DFT results

Task: estimate the HSE06 hybrid DFT result for HfPd9Sn2 in P4/mmm.
Answer: bulk modulus K 170 GPa

Q: What does PET-OMAD-S (machine-learned potential) give for hexagonal Nb4Ga3 intermetallic in P6/mmm, #191?
A: The bulk modulus K is 154 GPa.